When PCl₃ on clean anatase TiO₂(101) (coverage 0.86 per nm², reacted: split into PCl2 (on O and Ti) and Cl (on Ti), 1 P-Cl bond opened) is calculated with r2SCAN+rVV10 (remark: not checked against measurements; other products may be lower), the reactive adsorption energy from the gas (negative if exothermic) is -1.89 eV.
When gas-phase NCO⁺ formation via e⁻ + Si(NCO)₃ → Si(NCO)₂ + NCO⁺ + 2e⁻ is calculated with B2GP-PLYP-D3(BJ)//ωB97X-D3(BJ) (remark: not checked against measurements), the thermochemical threshold energy at 0 K is 15.12 eV.
When monoclinic HfO₂ [P2₁/c] (monoclinic baddeleyite phase, a < b < c, β = 100°, sheared on the (110) plane in the [001] direction, other stresses relaxed to zero) is calculated with HSE06 on r2SCAN geometries (remark: on a coarse k-mesh that may miss the band edges), the band gap (at r2SCAN's highest stress) is 5.70 eV.
When Pd in fcc Au: grain-boundary diffusion, Σ9 (221)[11̄0] symmetric tilt is calculated with RPBE (remark: the same calculation in r2SCAN missed its lab check; may depend on the cell's width), the activation energy in the easiest direction minus the bulk's is -0.21 eV and the activation energy in the easiest direction minus the bulk's, plus the segregation energy is -0.18 eV.
When W replacing Ga in β-Ga₂O₃ [C2/m] (6-coordinate Ga site, mean Ga–O bond length 2.00 Å, spin-only moments 2 μB (charge +1) and 3 μB (charge 0)) is calculated with DD-r2SCAN + one-dimensional multiphonon theory with HSE06 coupling (remark: the carrier changes its orbital on the way; other routes probably dominate; such values missed their lab check badly, and real capture can be far faster), the direct multiphonon capture cross-section at 300 K (electron capture at charge +1) is 1.1e-13 cm².
We ran transition-state theory on r2SCAN-D4//PBE0-D3(BJ) on the gas-phase reaction TiCp(NMe2)3 + H2O → TiCp(NMe2)2(OH) + HNMe2 (remark: not checked against measurements; the barrier from the reactants' complex may be much higher) and found that its log10 of the rate per molecule in s⁻¹ under 100 Pa of the co-reactant (200 °C) is -0.7, its log10 of the rate per molecule in s⁻¹ under 100 Pa of the co-reactant (300 °C) is -0.3 and its log10 of the rate per molecule in s⁻¹ under 100 Pa of the co-reactant (400 °C) is -0.1.
We ran B2GP-PLYP-D3(BJ)//ωB97X-D3(BJ) on the gas-phase ion-pair dissociation e⁻ + MoCl₃Br₂ → MoCl₂Br₂⁺ + Cl⁻ + e⁻ (remark: not checked against measurements) and found that its thermochemical threshold energy at 0 K is 6.86 eV.
When a Zn atom (neighbours O at 1.86, 1.87 and 2.02 Å; nearest metal Zn at 2.79 Å; 1.94 Å from the defect) at an O vacancy (charge +1; the missing O was bonded to 1 Ga and 2 Zn; nearest metals Ga at 1.6 Å, Zn at 1.9 Å, Zn at 1.9 Å, Zn at 3.4 Å and Zn at 3.5 Å) in amorphous gallium zinc oxide with an atomic Ga:Zn ratio of 1:1 is calculated with HSE06 on r2SCAN geometries (remark: not checked against measurements; a learned potential made the glass; the isotropic part lacks core polarization; this form is never the stable one in HSE06), the isotropic ⁶⁷Zn hyperfine coupling is 43.5 MHz, the principal ⁶⁷Zn hyperfine value (smallest in size) is 36.4 MHz, the principal ⁶⁷Zn hyperfine value (middle in size) is 40.4 MHz and the principal ⁶⁷Zn hyperfine value (largest in size) is 53.8 MHz.
When the etch step (*O)SiF3 + HF(g) → *OH + SiF4(g) (HF breaking the last Si-O back bond) on α-cristobalite SiO2(101) with 4.9 single silanols per nm² (1.63 nm² cell) is calculated with HSE06-D3(BJ)//r2SCAN+rVV10 with a CCSD(T) cluster correction (remark: not checked against measurements), the adsorption energy before reaction (negative if bound) is -0.55 eV, the reaction energy (from the separated reactants to the separated products) is 0.04 eV, the reaction energy (from the separated reactants to the adsorbed products, before desorption) is -0.28 eV and the desorption energy of the gaseous product is 0.32 eV.
When [NbOF₄(H₂O)]- in aqueous media (singlet with a distorted octahedral ligand arrangement) is calculated with ωB97M-V/SMD//B3LYP-D4 with no outer waters, the intrinsic atomic orbital charge on Nb is 1.97 e, the mean intrinsic atomic orbital charge per F ligand is -0.59 e, the intrinsic atomic orbital charge on the oxo ligand is -0.72 e, the intrinsic atomic orbital charge on the water ligand is 0.10 e and the intrinsic atomic orbital charge on the most positive H is 0.429 e.
When phosphorus at the Σ5 [001](310) symmetrical tilt grain boundary in fcc iridium (segregant areal density 1.07 nm^-2) is calculated with RPBE (remark: the same calculation in r2SCAN missed its lab check), the segregation energy from its most stable site in bulk Ir (negative if bound) (most stable site) is -2.15 eV.
When a Zn atom (bonded to 5 O; to 4 O without the defect; 3.70 Å from the defect) at interstitial H (charge -1; as H on metal; nearest metals In at 1.9 Å, Zn at 2.1 Å, Ga at 2.1 Å, Zn at 2.3 Å and In at 3.1 Å) in InGaZnO₄ with an amorphous structure is calculated with r2SCAN (remark: such values missed their lab check; a learned potential made the glass; usually not the lowest form at this charge), the quadrupole coupling C_Q of ⁶⁷Zn is -23.1 MHz and the field-gradient asymmetry η is 0.55.
When the RuAl(100) slab with one N atom substituted at the Ru site 4.3 Å below its Al-terminated surface (N displaced from the lattice site after relaxation) is calculated with rev-vdW-DF2, the height of N above the clean surface's top atoms is -2.74 Å, the displacement of N from the lattice site is 2.17 Å, the distance from N to the nearest Al is 1.81 Å, the distance from N to the nearest Ru is 2.10 Å, the Bader charge of N is -1.65 e and the largest displacement of a host atom is 0.32 Å.
We ran r2SCAN+rVV10 on a surface Si atom (bonded to 4 Ni and Si, and to O of the adsorbate; 0.1 Å above the adsorbate-free surface's top heavy atom; one of 2 alike) beside intact adsorbed Mo(CO)6 on bare NiSi(010), in the setting Pnma, whose b is the shortest axis (coverage 0.89 per nm²) (remark: the thin slab distorts; the surface is metastable, as it has a lower form; at best metastable, as a reacted form is lower; a bond of the surface opens) and found that its shortest bond length Si-Ni is 2.27 Å, its longest bond length Si-Ni is 2.43 Å, its bond length Si-Si is 2.56 Å and its bond length Si-O (to the adsorbate) is 1.71 Å.
When an O atom (bonded to 2 Ga and 1 Zn; 3.42 Å from the defect) at interstitial H (charge -1; as a hydroxyl; nearest metals Ga at 2.4 Å, Ga at 2.6 Å, Ga at 2.6 Å, Ga at 2.8 Å and Zn at 2.8 Å) in amorphous gallium zinc oxide with an atomic Ga:Zn ratio of 5:1 is calculated with r2SCAN (remark: such values missed their lab check; a learned potential made the glass; it may ionize in a larger cell; metals trap two of the electrons, and in HSE06 such forms are almost never as stable as charge +1; includes a lasting rearrangement of the glass), the quadrupole coupling C_Q of ¹⁷O is 5.09 MHz and the field-gradient asymmetry η is 0.57.
We ran a collision-limit estimate on PBE0-D3(BJ) with Lindemann falloff on the gas-phase reaction BH2OC(CH3)(CHC(CH3)(O)) → BHOC(CH3)(CHC(CH3)(O)) + H (remark: not checked against measurements) and found that its log10 of an upper bound on the rate constant in s⁻¹ (300 °C, in 100 Pa of N2) is -4.6.
When the gas-phase dissociation ZrCp2Me2 → ZrCpMe2 + Cp is calculated with B2GP-PLYP-D3(BJ)//ωB97X-D3(BJ) (remark: not checked against measurements), the bond dissociation energy at 0 K is 4.56 eV.
We ran rev-vdW-DF2 on Al(acac) adsorbed on Ru(0001) (acac: acetylacetonate) (remark: this method missed its lab check) and found that its formation energy (against Al(s), CH4(g), H2O(g) and H2(g)) is 1.83 eV.
We ran r2SCAN-D4//ωB97X-D3(BJ) on gaseous TiCpF⁻ (quartet, anion of: (cyclopentadienyl)fluorotitanium) (remark: the doublet is spin-contaminated, so the true gap may differ much; a ground state's spin is unsure) and found that its electronic energy of the doublet relative to the quartet is 0.31 eV.
When tetragonal (P42/nmc) HfO2 with Al on 6.25% of the cation sites and compensating vacancies on 1.56% of the O sites (clamped to the polar phase's (111) plane at +1% biaxial strain, in its own lowest orientation, one quasi-random Hf30Al2O63 cell) is calculated with r2SCAN+rVV10 (remark: the tetragonal cell is distorted, and is tetragonal only on average), the volume per cation site is 33.32 Å³ and the mean in-plane stress (positive if tensile) is 3.4 GPa.
When substitutional titanium (Ti_Hf) near the interface in an amorphous HfO₂-on-SiO₂ stack, both layers amorphous (at a depth of 0.4 Å in amorphous HfO₂ from interface 2, 7-fold coordinated by O) is calculated with HSE06 (remark: one site in one model; not converged with the cell's size; this method missed its lab check), the transition level above valence band of amorphous HfO2 (0/-1) is 3.20 eV, the transition level below conduction band of amorphous HfO2 (0/-1) is 2.35 eV, the transition level above valence band of amorphous SiO2 (0/-1) is 3.67 eV and the transition level below conduction band of amorphous SiO2 (0/-1) is 3.80 eV.
When an Al atom (bonded to 8 Ti at 2.65 to 2.84 Å; in the electrode's outer plane) in a stack of m-HfO₂(001) between two Ti₃AlC(001) contacts is calculated with LAK ΔSCF on r2SCAN geometries (remark: atoms' shifts narrowly missed their lab check; one small model of the interface; the stack's own moments are left out; the frozen core made Al's shifts 12% off in test molecules), the core-level Al 2p binding-energy shift (relative to the mean line inside the electrode) is -0.55 eV.
We ran r2SCAN on fluorine incorporated in place of oxygen in an amorphous In-Ga-O network (In-to-Ga ratio of 1 to 5) (O site originally coordinated by two Ga at 1.87 and 1.89 Å and one In at 2.13 Å) (remark: a learned potential made the glass; not checked against measurements; one site in one model) and found that its transition level below conduction band (+1/-1) is -0.69 eV.
When the aqueous cleavage of the Si-O bond of Si(OSiH3)2(SiH3)-OSiH3 (a cluster model of silicon's native oxide) by water (+3 explicit H2O, pure H2O, associative) is calculated with r2SCAN-D4/SMD//B3LYP-D4 (remark: this method missed its lab check; the change with temperature is unreliable), the log10 of the Eyring rate per bond in s⁻¹ (80 °C, in pure water) is -1.0 and the log10 of the Eyring rate per bond in s⁻¹ (160 °C, in pure water) is -0.4.